DFT results

lone Zr in HfO2, 2 nm on 1.3 nm of SiO2 | HSE06 trap levels in a Markov noise model with charge-sheet steps | log₁₀ RTN (µV) 1.96